| crystal | symmetry | system | method | remark | result |
|---|---|---|---|---|---|
| reaction W(CH3NCH2)(N(CH3)2)* → W(N(CH3)2)* + CH3NCH2* on Si-terminated tetragonal WSi2(112) | - | - | RPBE//rev-vdW-DF2 | a much lower path may exist; an earlier saddle may be higher | Ea from the adsorbed reactant 1.03 eV |
| Si₀.₂₅Ge₀.₇₅(001)-(2×1) with H background coverage around the reaction site | - | reaction SiH2Cl2(g) → SiH2Cl* + Cl* (dissociative adsorption) at the two atoms of one dimer (bare Si and bare Si), A = 2.51 nm² per surface cell | r2SCAN+rVV10 | one random arrangement of the alloy | Si-Si internuclear distance across the new bond in the optimized product structure 2.33 Å; d_Cl-Si (new bond, final state) 2.08 Å |
| sinoite (Si₂ON₂) | - | substitutional Ca on the Si site | HSE06 | the host's gap may be too narrow | (2-/-) thermodynamic transition level above the valence band edge 2.29 eV; (2-/-) thermodynamic transition level below the conduction band edge 4.31 eV |
| amorphous HfO2 with 6.7 OH per nm² | - | F atom (bonded to W; accepting an H bond from O; one of 4 alike) of intact adsorbed WF6, coverage 0.84 per nm² | PBEsol ΔSCF on r2SCAN+rVV10 geometries | its lab check passed, but had no case like this; one small patch, and a learned potential made the glass; partly dissociated, with a bond stretched by over 18%; a bond of the surface opens | F 1s core-electron binding energy (CEBE) from the adsorbate-free substrate's vacuum level on a scale anchored to one measured line 689.62 eV |
| amorphous In-Ga-Zn oxide (In:Ga:Zn = 3:1:1) | - | In atom (bonded to 6 O; 3.17 Å from the defect) at interstitial H (charge -1; as H on metal; nearest metals Ga at 1.6 Å, Ga at 2.1 Å, Ga at 3.1 Å, In at 3.2 Å and In at 3.2 Å) | r2SCAN | such values missed their lab check, which had only other elements; a learned potential made the glass; usually not the lowest form at this charge; the sign means little, as η is near 1 | nuclear quadrupole interaction constant C_Q(¹¹⁵In) -188 MHz; asymmetry parameter η of the electric field gradient tensor 0.90 |
| the gas-phase dissociative ionization e⁻ + AlF2 → AlF⁺ + F + 2 e⁻ | - | - | CCSD(T)//ωB97X-D3(BJ) | not checked against measurements | thermochemical threshold at 0 K 14.20 eV |
| gaseous CHCl3⁺ | - | doublet, cation of: trichloromethane | ωB97X-D3(BJ) | - | θ_max(Cl–C–H) 115 deg |
| Si_ad on Si-terminated C54-TiSi₂(011) | - | top atoms shifted to the lowest form found in the cut's own cell, with a the shortest axis and c the longest | r2SCAN + transition-state theory with r2SCAN vibrations | this method missed its lab check on pure metals' adatoms; its lowest form is Si vacancy plus 2 × Si adatom; a lower path may exist; this form of the face wouldn't be stable in equilibrium | log10 of the single-defect diffusivity in the [1̄00] direction in cm² s⁻¹ at 300 °C -10.3 |
| otherwise Cl-covered Si(001)-2×1 | - | reaction GaCl3(g) → GaCl2* + Cl* (dissociative adsorption) at the two atoms of one dimer (bare Si and bare Si), 2.36 nm² cell | transition-state theory on rev-vdW-DF2//r2SCAN+rVV10 | r2SCAN+rVV10 missed its lab check on barriers; the saddle may be that of another motion | log10 of the rate in s⁻¹ per unoccupied site for gas-phase reactant at 1 Torr crossing the barrier at 600 °C 4.1; log10 of the rate in s⁻¹ per unoccupied site for gas-phase reactant at 1 Torr crossing the barrier at 800 °C 3.7; log10 of the rate in s⁻¹ per unoccupied site for gas-phase reactant at 1 Torr crossing the barrier at 1000 °C 3.4; log10 of the surface reaction rate constant in s⁻¹, starting from the adsorbed state, at 400 °C 9.7; log10 of the surface reaction rate constant in s⁻¹, starting from the adsorbed state, at 600 °C 10.5; log10 of the surface reaction rate constant in s⁻¹, starting from the adsorbed state, at 800 °C 10.9 |
| GaAs | #216 | under isotropic tensile stress | r2SCAN | - | ΔV/V0 at an average linear strain of 12% 40.5 %; ΔV/V0 at an average linear strain of 14% 48.2 %; ΔV/V0 at an average linear strain of 16% 56.1 %; ΔV/V0 at an average linear strain of 18% 64.3 % |
| wurtzite-type AlN with scandium substituted on 41.7% of the cation sites | - | (0001) film, biaxial strain ε = +1%, one quasi-random cation arrangement in an Al₂₈Sc₂₀N₄₈ cell | r2SCAN | not checked against measurements | a-axis lattice constant 3.340 Å; unit-cell edge c 4.924 Å |
| [VOF₂(OH)(H₂O)₂](aq) | - | S = 0 state in a distorted octahedral environment | B3LYP-D4/C-PCM with no outer waters | - | length of the O–H bond to the most positive H atom 0.972 Å; zero-point energy 184.7 kJ/mol; co-ordination number of the vanadium centre 6 |
| amorphous indium gallium zinc oxide (In:Ga:Zn = 5:1:3 in atomic ratio) with interstitial oxygen | - | at a site where it rests at charge 0 as a peroxide ion, with O bonded to In at 2.17 Å, In at 2.21 Å, and O bonded to Zn at 2.00 Å, Zn at 2.07 Å, Zn at 2.19 Å | DD-PBE0 | a learned potential made the glass; not checked against measurements, and a related check on crystals missed; a single hole may be bound too weakly; one site in one model | effective Hubbard correlation energy U of the defect -0.20 eV |
| bare Mo(110) | - | C atom (in C4H9S; bonded to 2 H and 2 C; the lower in binding energy of 2 such) of reacted BuSH (split into C4H9S (on Mo) and H (on Mo)), coverage 0.89 per nm² | r2SCAN+rVV10 | other products may be lower | d_C-H 1.10 Å; internuclear distance of the carbon-carbon bond 1.52 Å; perpendicular height above the outermost heavy atom of the adsorbate-free substrate 3.9 Å |
| adsorbed InCl₃ on a bare β-Ga₂O₃ (010) surface | - | adsorbed without dissociation, 0.73/nm² | r2SCAN+rVV10 | partly dissociated, with a bond stretched by over 18%; the surface is metastable, as it has a lower form; a bond of the surface opens | distortion energy of the surface on adsorption 1.36 eV; energy cost of distorting the adsorbate from its free geometry to its adsorbed geometry 1.65 eV; interaction term of the adsorption energy, with adsorbate and surface in their deformed geometries -6.87 eV; change in nonlocal dispersion energy on adsorption -0.46 eV; adsorption-induced change in zero-point energy 0.04 eV; harmonic wavenumber of the highest-frequency adsorbate mode 388 cm^-1 |
| clean copper (111) surface | - | reaction SiH2I2 → SiH2I* + I* at a full inhibitor layer of aniline (bound by aniline → C6H6N* + ½ H2; 5.4 per nm²), 1.48 nm² slab cell, gas phase at 10 Pa | transition-state theory on r2SCAN+rVV10 | not checked against measurements; from a constrained structure, not a true saddle; with estimated vibrations | Arrhenius activation energy referenced to the adsorbed state at 400 °C 3.33 eV; log10(A / s⁻¹) for the reaction from the adsorbed state at 400 °C 14.2; log10 of the forward rate constant from the adsorbed state (s⁻¹) at 400 °C -10.7; log10 of the reactive uptake coefficient at 400 °C -26.5 |